Computed values

compound & case & theory & remark & ground-state Bader charge of Al [e] & final-state partial charge on Al from Bader analysis, including the charge of the core hole [e] \\
\hline
bare α-Al2O3(0001) & surface Al atom (bonded to 6 O; 0.7 Å below the adsorbate-free surface's top heavy atom) beside reacted SF4 (split into F3S (on O) and F (on Al)), coverage 0.73 per nm² & r²SCAN on r²SCAN+rVV10 geometries & other products may be lower & 2.48 & 2.91 \\